DFT results

CHGNet 0.3.0+D3(BJ) (machine-learned potential) predicts that the (010) face of Sr2PbO4-type dicadmium stannate (14.9 Å film) has a surface energy of 1.0 J/m2. MACE-MPA-0 (machine-learned potential) predicts that the (010) face of Ga3InAs3Sb [Cm] (8.3 Å film) has a surface energy of 0.4 J/m2. DFT (PBE) predicts that the (100) face of ordered Ta0.5Nb0.5N [Amm2] (13.3 Å film) has a surface energy of 3.0 J/m2. DFT-LDA predicts that the (0001) face of PbTl3 [P63/mmc] (8.4 Å film) has a surface energy of 0.4 J/m2. DFT-LDA gives the (110) face of ordered Cs0.5Na0.5Au [P4/mmm] (11.1 Å film) (remark: doubtful: it includes the strain energy of another functional's geometry) a surface energy of 0.3 J/m2. DFT (r2SCAN) predicts that the (110) surface of InPb4Te5 [I4/mmm] (9.6 Å film) (remark: doubtful: it includes the strain energy of another functional's geometry) has a surface energy of 0.2 J/m2. DFT-LDA predicts that the (11-20) face of Al3P2As [P3m1] (3.9 Å film) (remark: doubtful: it includes the strain energy of another functional's geometry) has a surface energy of 0.8 J/m2. DFT (PBEsol) predicts that the (11-20) face of CuLiHBr [R3m] (5.6 Å film) (remark: doubtful: it includes the strain energy of another functional's geometry) has a surface energy of 0.2 J/m2. vdW-DF2 predicts that the (10-10) face of Mg3SeTe2 [P63mc] (7.8 Å film) (remark: doubtful: it includes the strain energy of another functional's geometry) has a surface energy of 0.4 J/m2. PW91 predicts that the (11-20) face of Zn2BeS2Se [P3m1] (5.6 Å film) (remark: doubtful: it includes the strain energy of another functional's geometry) has a surface energy of 0.3 J/m2. rigid-ion Morse (force field) predicts that the (001) surface of rutile-type ZrO2 [P42/mnm] (9.7 Å film) has a surface energy of 2.9 J/m2. In experiments on ZrO2 (amorphous), the mean surface energy is 0.5 J/m² (surface in air, drop solution calorimetry). DFT (PBE) gives the (001) face of Ti3CN2 [Immm] (18.0 Å film) (remark: doubtful: it includes the strain energy of another functional's geometry) a surface energy of 2.5 J/m2.